Simulation summary

BaCuSnF6 [C2, monoclinic] by PBEsol+U => magnetic moment 0.1 μB/atom
LaSH [P-6m2] by DFT (r2SCAN) => volume 18 Å³/atom
Re3Ru [Imm2, orthorhombic], -3.6% strain applied along the [001] axis by LAK => density of states within about 0.2 eV of the Fermi level 0.690 states/eV per atom, mean Fermi velocity 4.987 10⁵ m/s
MgV2B6 [P6/mmm, hexagonal] by DFT (r2SCAN) => density 4.316 g/cm³, mean distance to the nearest neighbour 1.917 Å, lattice constant a 5.193 Å, lattice constant c 3.148 Å, mean distance from the V site to its 12 nearest neighbours 2.335 Å
BaLuP2O8 [P-3m1, trigonal], biaxial ε_∥ = -2%, (0001) plane by BEEF-vdW => density of states within about 0.4 eV of the Fermi level 0.784 states/eV per atom, energy relative to the unstrained cell 6.162 meV/atom, mean in-plane stress, positive in tension -2.877 GPa
La4AlSbSe2 [P2/m, monoclinic] by DFT (r2SCAN) (remark: without LO-TO splitting) => highest zone-center phonon 239 cm-1
orthorhombic copper germanate [Pmma, orthorhombic], +4.5% shear, axes [001] and [100] by HSE06+D3(BJ) => magnetic moment 0.2 μB/atom
NiIr3Ga4 [Im-3m, cubic] by PBEsol+DMFT => largest lasting moment of a d shell in the paramagnet 0.103 μB, largest instantaneous moment of a d shell 0.973 μB, mass enhancement of the quasiparticles 1.084